The (N$_{O}$ + Sc$_{Hf}$) complex in HfO$_4$Zr (Pc) (orthorhombic (polar), (001) planes occupied alternately by Hf and Zr, defect charge +3, O site with CN = 3, C1 local symmetry) was studied in HSE06 at r²SCAN's lattice, where its average distance between the defect N atom and 2 neighboring O atoms equals 1.340 Å.